DFT results

With G0W0 from HSE06, we obtain for orthorhombic MoYO₃ (No. 62) a least direct gap within one spin by G0W0 from HSE06 of 3.21 eV, a splitting of the conduction edge between the spins by G0W0 from HSE06 of 0.00 eV, a band gap by G0W0 from HSE06 of 3.21 eV and a splitting of the valence edge between the spins by G0W0 from HSE06 of 0.00 eV. Calculations on Co2Pd5TlAs2 (I4/mmm) with r²SCAN yield a volume of 15.5 Å³ per atom. With r²SCAN, we obtain for rhombohedral Cu₄Y₃ (No. 148) a bulk modulus of 78 GPa. Calculations on hexagonal Zr₂CuN₃ (No. 194) with r²SCAN yield a volume of 13.2 Å³ per atom. Calculations on orthorhombic MnKO₂ (No. 63) with r2SCAN+U yield a formation energy of -1.92 eV per atom. With r²SCAN, we obtain for CuZn3O3 (Cm) a formation energy of -1.35 eV per atom. Calculations on tetragonal FeBiCaO₄ (No. 107) with r2SCAN+U yield a formation energy of -1.96 eV per atom. Calculations on monoclinic Al₂Sr₃P₄ (No. 15) with HSE yield a calculated band gap of 1.97 eV.